DFT results

- monoclinic HfO<sub>2</sub>, F replacing O neighboring interstitial F (F<sub>O</sub>–F<sub>i</sub>), in its lowest form at each charge: DD-r2SCAN (remark: not checked against measurements) relaxation volume at charge -1, Fermi level at the top of the valence band 4.7 Å³, V<sub>rel</sub> (q = -1, E<sub>F</sub> = CBM) 3.4 Å³
- an isolated pair of neutral Na and Rh atoms, lowest electronic state found, the interaction energy over the bare nuclei's repulsion: scalar-relativistic r2SCAN (remark: not checked against measurements) screening function at an interatomic distance of 1.8 Å 0.000469, screening function at an interatomic distance of 2 Å 7.66e-05, screening function at an interatomic distance of 2.2 Å -0.000215, screening function at an interatomic distance of 2.4 Å -0.000396